triclinic Na2CuHgBr6 in P1 was studied in r2SCAN+U+rVV10, where its magnitude of the spin contribution to the copper magnetic moment in the presence of SOC equals 0.46 μ_B.

Within r2SCAN meta-GGA, hexagonal Cm3CoAl3Ge2 in P-62m is found to have a size of the spin moment μS per curium atom with spin-orbit interaction included of 6.57 μ_B, a magnitude of the spin contribution to the cobalt magnetic moment in the presence of SOC of 0.38 μ_B and a total spin magnetization with SOC of 21.33 μB per formula unit.

Within r2SCAN+U+rVV10, monoclinic TlMnICl2 in P21/m is found to have a magnitude of the spin contribution to the manganese magnetic moment in the presence of SOC of 4.32 μ_B.

triclinic Bi4Ru2O11 in P-1 was studied in r2SCAN meta-GGA, where its magnitude of the spin contribution to the ruthenium magnetic moment in the presence of SOC equals 1.23 μ_B.

orthorhombic Pb2MnOsO8 in Cmmm was studied in r2SCAN meta-GGA, where its magnitude of the spin contribution to the manganese magnetic moment in the presence of SOC equals 3.34 μ_B and its magnitude of the spin contribution to the osmium magnetic moment in the presence of SOC equals 0.20 μ_B.

Within r2SCAN+U, monoclinic CuAuF6 in P21/c is found to have a magnitude of the spin contribution to the copper magnetic moment in the presence of SOC of 0.75 μ_B and a magnitude of the spin contribution to the gold magnetic moment in the presence of SOC of 0.40 μ_B.

Within r2SCAN meta-GGA, K2BaIrO5 in Immm is found to have a magnitude of the spin contribution to the iridium magnetic moment in the presence of SOC of 0.97 μ_B.

orthorhombic Bi3CuO6 in Cmc21 was studied in r2SCAN meta-GGA, where its magnitude of the spin contribution to the copper magnetic moment in the presence of SOC equals 0.16 μ_B and its total spin magnetization with SOC equals 0.27 μB per formula unit.

Within r2SCAN+rVV10, rhombohedral Rb3Pu3NbS8 in R-3m is found to have a magnitude of the spin contribution to the plutonium magnetic moment in the presence of SOC of 4.50 μ_B, a magnitude of the spin contribution to the niobium magnetic moment in the presence of SOC of 0.78 μ_B and a total spin magnetization with SOC of 15.54 μB per formula unit.

triclinic TlMoH2Br8 in P-1 was studied in r2SCAN+U+rVV10, where its magnitude of the spin contribution to the thallium magnetic moment in the presence of SOC equals 0.20 μ_B, its magnitude of the spin contribution to the molybdenum magnetic moment in the presence of SOC equals 1.56 μ_B and its total spin magnetization with SOC equals 1.01 μB per formula unit.

Within r2SCAN+U+rVV10, trigonal K3Mn2SnCl9 in P-3m1 is found to have a magnitude of the spin contribution to the manganese magnetic moment in the presence of SOC of 4.42 μ_B.

monoclinic K2Cu2MnTe4 in C2/m was studied in r2SCAN+rVV10, where its magnitude of the spin contribution to the manganese magnetic moment in the presence of SOC equals 4.12 μ_B and its total spin magnetization with SOC equals 3.78 μB per formula unit.

Within r2SCAN+rVV10, monoclinic Na3Bi2USe6 in C2/m is found to have a magnitude of the spin contribution to the uranium magnetic moment in the presence of SOC of 2.48 μ_B.

cubic Rb2AcPuO6 in Fm-3m was studied in r2SCAN meta-GGA, where its magnitude of the spin contribution to the plutonium magnetic moment in the presence of SOC equals 1.10 μ_B.

CrVW2O8 in Cmmm was studied in r2SCAN+U, where its magnitude of the spin contribution to the chromium magnetic moment in the presence of SOC equals 2.47 μ_B, its magnitude of the spin contribution to the vanadium magnetic moment in the presence of SOC equals 1.55 μ_B, its magnitude of the spin contribution to the tungsten magnetic moment in the presence of SOC equals 0.49 μ_B and its total spin magnetization with SOC equals 6.96 μB per formula unit.

tetragonal Ca2MnPt3Ge4 in P-4m2 was studied in r2SCAN meta-GGA, where its magnitude of the spin contribution to the manganese magnetic moment in the presence of SOC equals 3.71 μ_B and its total spin magnetization with SOC equals 3.44 μB per formula unit.